* tetragonal K5AuO2Te (P4/mmm): MACE-MPA-0 (machine-learned potential) Voigt–Reuss–Hill shear modulus 11.88 GPa, E_VRH 30.48 GPa, elastic modulus C11 42.82 GPa, elastic modulus C12 8.54 GPa, elastic modulus C13 14.28 GPa, elastic modulus C33 53.66 GPa